Computed values

rhombohedral SrCaMg₂In₄ (space group R3̄m); r²SCAN; unscreened plasma energy of free electrons: 3.85 eV; least unscreened plasma energy over polarisations: 3.77 eV; lowest plasmon: 10.87 eV; plasmonic quality −ε1/ε2 at 633 nm: 0.20; sunlight absorbed by an opaque piece: 35 %; daylight through a 10 nm film: 18 %